First-principles data

r²SCAN predicts that tetragonal Mg₂Pt₃Y (P4/mmm) has an interband contribution to ε2 at 3 eV of 7.2 and an interband contribution to ε2 at 5 eV of 6.5.
r²SCAN gives monoclinic CO₃Zr₈ (C2/m) a small-sphere absorption in water over the 400–700 nm range of 17 μm²/μm³ and a small-sphere absorption in water over the 700–1350 nm range of 5.1 μm²/μm³.
r2SCAN shifted to the HSE06 gap predicts that SrY2IrO6 (P21/c) has a calculated absorption edge offset above Eg of 0.01 eV, an E_onset (direct absorption, α = 10/μm) of 2.67 eV, a linear absorption coefficient (direct transitions, 589 nm) of 5.7 per μm and an ideal solar cell efficiency η (thickness L = 0.5 μm, direct absorption) of 20.1 %.
r²SCAN gives tetragonal Ag₂Ca₂Mg (P4/mbm) a principal component of the electric field gradient at the calcium site of 1.17 ×10²¹ V/m², an EFG asymmetry parameter η at the Ca site of 0.26, an abs(CQ) for Ca of 1.15 MHz, a max. NQR freq. (Ca) of 0.246 MHz, a principal component of the electric field gradient at the magnesium site of 0.98 ×10²¹ V/m² and an EFG asymmetry parameter η at the Mg site of 0.00.
r²SCAN predicts that YMnB4 (Pbam) has an elastic tensor component C11 of 507 GPa, an elastic tensor component C12 of 63.7 GPa, an elastic tensor component C13 of 70.4 GPa, an elastic tensor component C22 of 499 GPa, an elastic tensor component C23 of 67.3 GPa and an elastic tensor component C33 of 342 GPa.
r²SCAN predicts that monoclinic CFe₂Ge₂Sr₂ (C2/m) has a B0 of 48 GPa.
r2SCAN+rVV10 gives monoclinic SSeSr₄Te₂ (P2/m) a calculated direct band gap of 2.04 eV and a calculated E_gap with SO coupling of 1.80 eV.
HSE06 gives monoclinic ClLuO₃Ti (C2/m) a calculated direct band gap of 4.85 eV and a calculated E_gap with SO coupling of 4.77 eV.
r2SCAN+rVV10 gives RbNaHfCl6 (P-31c) an average Rb Bader charge of 0.89 e, an average Na Bader charge of 0.88 e, an average Hf Bader charge of 2.52 e and an average Cl Bader charge of -0.72 e.
r²SCAN predicts that Li2CaNbF8 (I-4) has an energy above the convex hull of 0.0 meV atom⁻¹, a cohesion energy of 5.08 eV per atom and a theoretical density of 3.69 g/cm^3.
r²SCAN gives trigonal Hf₃P₂Sb₂Zr (P3m1) an avg. Im ε_inter for λ from 800 to 2500 nm of 35.
r²SCAN predicts that monoclinic Al₂Au₆Pd (C2/m) has an elastic tensor component C46 of -3.9 GPa.
r2SCAN+rVV10 shifted to the HSE06 gap predicts that Ca2PbCdCl8 (P2/m) has an index of refraction at 589 nm along a principal axis tilted 41° from a of 1.83, a n (λ = 589 nm, E at 41° to c) of 1.85 and a refractive index n along [010] at λ = 589 nm of 1.89.
r²SCAN gives orthorhombic Co₃Pt (Imm2) an elastic tensor component C44 of 88.5 GPa, an elastic tensor component C55 of 99.0 GPa and an elastic tensor component C66 of 100 GPa.
r2SCAN+rVV10 gives orthorhombic CsGdS₄Si (P2₁2₁2₁) an effective hole mass parallel to b of 0.91 mₑ and an effective hole mass parallel to a of 3.9 mₑ.
r²SCAN gives hexagonal AgMgSc (P6̄2m) an optical dielectric constant (real part, 633 nm) of -9.3 and a dielectric loss factor ε″ at 633 nm wavelength of 13.